With revTPSS, we obtain for a two-dimensional structure of MoWSe₄ (strained +4% along both in-plane axes) an electron affinity of 4.41 eV.
Calculations on a two-dimensional structure of PtSn₂ZrSe₈ (strained +0.75% along both in-plane axes) with PBE0@PBE yield an electron affinity of 5.02 eV.
Calculations on a two-dimensional structure of W₂HfS₃Se₃ (strained +1% along both in-plane axes) with r²SCAN (remark: doubtful) yield an electron affinity of 5.47 eV.
With HSE06@PBE, we obtain for a sheet of ZrSn3S4Se4 (remark: doubtful) an electron affinity of 5.54 eV.